InGaZnO$_{4}$ quenched into the amorphous state at 3 K ps⁻¹, O atom (bonded to 1 In, 1 Ga and 1 Zn at 1.81 to 2.17 Å), defect-free, quenched sample 4 / HSE06 on r2SCAN geometries (remark: such values missed their lab check; a learned potential made the glass) / C_Q(¹⁷O): 5.87 MHz